Simulation summary

Within DFT-PBEsol, a (110)-oriented tetragonal NiTi₂W surface in P4/mmm (10.9 Å film) is found to have a computed band gap of 0.00 eV.
orthorhombic Al₂As₂GaSb in Imm2 was studied in r2SCAN+D3(BJ)-ATM, where its electron effective mass equals 0.35 m_e.